Calculations on ZrIr₂Co (P4/mmm) (-3.6% biaxial (100) strain at constant perpendicular cell length) with mBEEF yield a density of states within about 0.2 eV of the Fermi energy of 0.673 states/eV per atom, a mean Fermi speed of 4.774 10⁵ m/s, an E(ε) − E(0) of 80.78 meV per atom and a mean in-plane stress σ∥ (positive = tensile) of -27.20 GPa. With MS-B86bl, we obtain for NbNi₂Cu₃Al₂ (P3m1) a density of states within about 0.2 eV of the Fermi energy of 0.498 states/eV per atom. With PBEsol, we obtain for CoNi₄Cu₃ (Cmmm) (in the unit cell of CoNi₄Ag₃) a density of states within about 0.2 eV of the Fermi energy of 1.269 states/eV per atom, a degree of spin polarisation around EF of -71.88 % and a maximum site-projected spin moment of 1.949 μB. Calculations on TaRu (P4/mmm) (at 12 GPa) with HSE06 yield a density of states within about 0.2 eV of the Fermi energy of 0.634 states/eV per atom and a mean Fermi speed of 7.945 10⁵ m/s.